Calculated properties

With HSE06 on r²SCAN geometries, we obtain for Mn substituting for Zn at the I1 intrinsic stacking fault on (0001) in ZnO (P6₃mc) (charge state 0) (remark: not checked against measurements) a segregation energy at the site closest to the fault plane (negative = bound) of -0.015 eV.
Calculations on an As dopant on a N site in β-Si₃N₄ (lowest-energy configuration for each charge state) with HSE (remark: not checked against measurements) yield a relaxation volume in charge state 0 of 12.5 Å^3, a slope of the defect formation energy versus biaxial strain in the (001) plane (tensile positive) for charge state 0 of -283 meV/%, a dE_f/dε for uniaxial stress ∥ [100] (ε > 0 in tension, q = 0, min. over orientations) of -220 meV/% and a maximum ∂E_form/∂ε over orientations, uniaxial tension along [100] with lateral relaxation, charge state 0 of 81 meV/%.
Calculations on a rearranged form of amorphous InGaZnO4 with OH, after replacing 5.2 OH per nm² by Br (1.16 nm² cell) with r²SCAN+rVV10 (remark: a rebuilt layer, which a real surface needn't reach; one patch of a glass that a learned potential made) yield a ΔE_vac vs. the unmodified surface (referenced to the potential deep in the slab) of 0.98 eV.
Calculations on Ni on Mo's site in Mo (Im-3m) with RPBE on r²SCAN geometries (remark: not checked against measurements) yield a Ni defect formation energy (reference: elemental bulk Ni) of 0.80 eV.